compound; space group; functional; polarisation reversal barrier [meV atom⁻¹]
Ag3GeS3Cl; P21; r2SCAN+rVV10, an upper bound; 100.6